Computed values

- BrCaNSr (No. 160): DFT-LDA calculated smallest direct gap 2.069 eV